{"formula": "CoSi2", "sg": "Fm-3m", "case": "cleavage through a sheet of Sn on Si sites in the (111) plane, fluorite-type structure, 2.05 Sn per nm² or 1 per 4 primitive cells of the plane, neutral cell, cut between atomic planes 1.53 Å apart, with Si outermost on both sides", "xc": "PBEsol on rescaled r²SCAN geometries", "remark": "not checked against measurements", "E_seg per Sn atom (bulk → relaxed cleavage surface, negative values weaken cohesion) [eV]": -1.72, "relative change in relaxed cleavage energy compared with the pristine crystal [%]": -16.5, "relaxed W_sep (total for the two surfaces) [J/m2]": 2.86}